First-principles data

We ran r²SCAN on cubic Co2Pd [Fd-3m] and found that its total magnetic moment per atom is 1.40 Bohr magnetons per atom. When half-Heusler CePtBi is calculated with r2SCAN+rVV10, the total magnetic moment per atom is 0.00 Bohr magnetons per atom. We ran r2SCAN+rVV10 on monoclinic Na3Pa2NpSe6 [C2/m] and found that its total magnetic moment per atom is 0.67 Bohr magnetons per atom. We ran r2SCAN+U on NaFe(PO4)F [Pbcn] and found that its total magnetic moment per atom is 0.00 Bohr magnetons per atom. We ran r²SCAN on tetragonal Y3Ag2 [I4/mmm] and found that its total magnetic moment per atom is 0.00 Bohr magnetons per atom. We ran r2SCAN+rVV10 on tetragonal Rb4IrSbCl12 [P4/mmm] and found that its total magnetic moment per atom is 0.01 Bohr magnetons per atom. We ran r²SCAN on orthorhombic Pt2MnIn [Pmmn] and found that its total magnetic moment per atom is 0.00 Bohr magnetons per atom. We ran r²SCAN on orthorhombic Ni4Pt [Imma] and found that its total magnetic moment per atom is 0.69 Bohr magnetons per atom.